Task: estimate the r²SCAN result for rhombohedral PbCdSeTe (R3m, No. 160) (pressure: 1.5 GPa).
Answer: lattice parameter a 4.292 Å, unit-cell parameter c 21.00 Å, volumetric mass density 7.823 g/cm^3, mean distance to the closest neighbouring atom 2.960 Å, distance from selenium to the closest atom in its first coordination shell 2.872 Å and maximum first-shell bond length around selenium 3.074 Å

Task: estimate the r²SCAN result for cubic Ba2ZrPbO6 (Fm-3m, No. 225) (+1.5% biaxial strain parallel to (111)).
Answer: lattice parameter a 8.544 Å, volumetric mass density 7.128 g/cm^3, mean distance to the closest neighbouring atom 2.283 Å, distance from barium to the closest atom in its first coordination shell 2.990 Å, maximum first-shell bond length around barium 3.047 Å and out-of-plane strain normal to (111) -1.075 %